Calculations on the (11-20) surface plane of ordered Ba0.5Sr0.5Te (R3m) (slab thickness = 9.4 Å) with TM yield a theoretical smallest direct gap of 1.947 eV.
Calculations on a 2D form of gamma-InSe (1 monolayer) with rVV10 yield a theoretical smallest direct gap of 1.398 eV. Measurements on bulk InSe (rhombohedral, R3m) find a smallest direct gap of 1.35 eV.
Calculations on the (11-20) surface plane of AgF2H (R-3m) (slab thickness = 5.5 Å) with DFT (r2SCAN) yield a theoretical smallest direct gap of 2.469 eV.
Calculations on the (001) surface plane of BaCuAs (P2_13) (slab thickness = 16.5 Å) with HSEsol yield a theoretical smallest direct gap of 1.490 eV.